First-principles data

According to B2GP-PLYP-D3(BJ)//ωB97X-D3(BJ), the gas-phase dissociative electron attachment e⁻ + PCl2(OEt) → PCl2⁻ + OEt (remark: not checked against measurements; a structure keeps a stray imaginary mode) has a thermochemical threshold E_th(0 K) of 2.21 eV.
According to B2GP-PLYP-D3(BJ)//ωB97X-D3(BJ), the dissociative attachment process e + RhBr₃ → Br⁻ + RhBr₂ in the gas phase (remark: not checked against measurements; a ground state's spin is unsure) has a thermochemical threshold E_th(0 K) of -1.08 eV.
At the r2SCAN-D4//ωB97X-D3(BJ) level, the gas-phase dissociative ionization e⁻ + Sn(NEtMe)4 → Sn(NEtMe)3⁺ + NEtMe + 2 e⁻ (remark: not checked against measurements) shows a thermochemical threshold E_th(0 K) of 8.17 eV.
At the B2GP-PLYP-D3(BJ)//ωB97X-D3(BJ) level, the dissociative attachment process e + GeH(NH₂) → H⁻ + Ge(NH₂) in the gas phase (remark: not checked against measurements) shows a thermochemical threshold E_th(0 K) of 2.34 eV.
According to CCSD(T)//ωB97X-D3(BJ), the dissociative attachment process e + CoO(OH) → O⁻ + Co(OH) in the gas phase (remark: not checked against measurements; some of this molecule's thresholds have a large triples correction) has a thermochemical threshold E_th(0 K) of 3.30 eV.
At the ωB97M-V//ωB97X-D3(BJ) level, the dissociative attachment process e + CF₃CH₂OH → F⁻ + CF₂CH₂OH in the gas phase (parent molecule: 2,2,2-trifluoroethanol) (remark: not checked against measurements) shows a thermochemical threshold E_th(0 K) of 2.12 eV.
At the B2GP-PLYP-D3(BJ)//ωB97X-D3(BJ) level, the gas-phase EI fragmentation pathway TiOI + e⁻ → TiI + O⁺ + 2e⁻ (remark: not checked against measurements) shows a thermochemical threshold E_th(0 K) of 20.91 eV.
At the PBE0-D3(BJ)//ωB97X-D3(BJ) level, the gas-phase ion-pair formation e⁻ + Si(SiCl3)Cl → Si(SiCl3)⁺ (rearranged) + Cl⁻ + e⁻ (remark: not checked against measurements) shows a thermochemical threshold E_th(0 K) of 8.06 eV.
At the r2SCAN-D4//ωB97X-D3(BJ) level, dissociative electron attachment to gas-phase HfCl₃(NSi₂H₆) forming NSi₂H₆⁻ and HfCl₃ (remark: not checked against measurements) shows a thermochemical threshold E_th(0 K) of 1.95 eV.
At the CCSD(T)//ωB97X-D3(BJ) level, dissociative electron attachment to gas-phase MnF₃ yielding MnF₂⁻ + F (remark: not checked against measurements; spin-contaminated) shows a thermochemical threshold E_th(0 K) of 2.06 eV.
According to CCSD(T)//ωB97X-D3(BJ), electron-impact ion-pair formation from gas-phase AlBrI giving AlI⁺ and Br⁻ (remark: not checked against measurements) has a thermochemical threshold E_th(0 K) of 7.83 eV.
According to B2GP-PLYP-D3(BJ)//ωB97X-D3(BJ), the gas-phase EI fragmentation pathway CrOF + e⁻ → CrF + O⁺ + 2e⁻ (remark: not checked against measurements; spin-contaminated) has a thermochemical threshold E_th(0 K) of 18.51 eV.
At the CCSD(T)//ωB97X-D3(BJ) level, the dissociative attachment process e + SrCl₂ → Cl⁻ + SrCl in the gas phase (remark: not checked against measurements) shows a thermochemical threshold E_th(0 K) of 1.32 eV.
At the ωB97M-V//ωB97X-D3(BJ) level, formation of the OH⁺ fragment ion via e⁻ + Sc(OH) → Sc + OH⁺ + 2e⁻ in the gas phase (remark: not checked against measurements; spin-contaminated) shows a thermochemical threshold E_th(0 K) of 17.81 eV.
According to r2SCAN-D4//ωB97X-D3(BJ), the gas-phase dissociative ionization e⁻ + Mo(NMe2)4 → Mo(NMe2)3 + NMe2⁺ + 2 e⁻ (remark: not checked against measurements; a ground state's spin is unsure; the ion is taken intact, though it has a lower isomer) has a thermochemical threshold E_th(0 K) of 11.34 eV.
At the r2SCAN-D4//ωB97X-D3(BJ) level, the gas-phase dissociative electron attachment e⁻ + SiF3(SH) → SiF2(SH)⁻ + F (remark: not checked against measurements) shows a thermochemical threshold E_th(0 K) of 4.57 eV.
At the CCSD(T)//ωB97X-D3(BJ) level, dissociative electron attachment to gas-phase RuF₂(NH₂) yielding RuF(NH₂)⁻ + F (remark: not checked against measurements; a ground state's spin is unsure) shows a thermochemical threshold E_th(0 K) of 2.25 eV.
According to r2SCAN-D4//ωB97X-D3(BJ), the gas-phase ion-pair process e⁻ + AlCl₂(NCO) → AlCl₂⁺ + NCO⁻ + e⁻ (remark: not checked against measurements) has a thermochemical threshold E_th(0 K) of 9.59 eV.
According to ωB97M-V//ωB97X-D3(BJ), the gas-phase EI fragmentation pathway SiH(NSi₂H₆) + e⁻ → Si(NSi₂H₆) + H⁺ + 2e⁻ (remark: not checked against measurements) has a thermochemical threshold E_th(0 K) of 16.70 eV.
At the PBE0-D3(BJ)//ωB97X-D3(BJ) level, the gas-phase dissociative electron attachment e⁻ + tBuCl → CH3CClCH3 + CH3⁻ (parent molecule: tert-butyl chloride) (remark: not checked against measurements) shows a thermochemical threshold E_th(0 K) of 3.57 eV.
According to r2SCAN-D4//ωB97X-D3(BJ), the gas-phase dissociative electron attachment e⁻ + GeF4(OMe2) → GeF3(OMe2) + F⁻ (remark: not checked against measurements) has a thermochemical threshold E_th(0 K) of 1.86 eV.
At the B2GP-PLYP-D3(BJ)//ωB97X-D3(BJ) level, Rh(PF₃)⁻ formation through loss of neutral CO in DEA to gaseous Rh(CO)(PF₃) (remark: not checked against measurements) shows a thermochemical threshold E_th(0 K) of -0.10 eV.
According to ωB97M-V//ωB97X-D3(BJ), the gas-phase ion-pair formation e⁻ + Rh(EtCp) → Rh⁺ + EtCp⁻ + e⁻ (remark: not checked against measurements; an atom's spin-orbit lowering may be too small) has a thermochemical threshold E_th(0 K) of 8.67 eV.
According to PBE0-D3(BJ)//ωB97X-D3(BJ), the gas-phase dissociative ionization e⁻ + ZrF4(SMe2) → ZrF3(SMe2)⁺ + F + 2 e⁻ (remark: not checked against measurements) has a thermochemical threshold E_th(0 K) of 12.37 eV.